DFT results

1. lithium calcium thorium telluride (Li2CaThTe4) (P2/m): PET-OMat-S (machine-learned potential) cell volume per atom 30.4 Å^3/atom
2. MoMnFeAl intermetallic (P4mm), (100) in-plane biaxial strain of +2.4%: DFT-HSE06 cell volume per atom 12.7 Å^3/atom
3. BiSb3O8 (C2): DFT-PBEsol cell volume per atom 12.9 Å^3/atom
4. Fe2Al (P-3m1): EAM (force field) cell volume per atom 12.7 Å^3/atom
5. Pb3Si2Ge (Cm): HISS cell volume per atom 29.3 Å^3/atom
6. In5Al3P4Sb4 (R3m): DFT-r2SCAN cell volume per atom 28.1 Å^3/atom
7. IrRh2Al3 (P4/mmm): AM05+SOC cell volume per atom 13.2 Å^3/atom
8. TiPt4Al3 intermetallic (I4/mmm): r²SCAN+SOC cell volume per atom 14.8 Å^3/atom